Computed values

Calculations on Pt3TeSe5 (P31m) (+1.5% uniaxial strain along [11-20]) with rev-vdW-DF2 yield an avg. transverse strain εT of -0.589 %.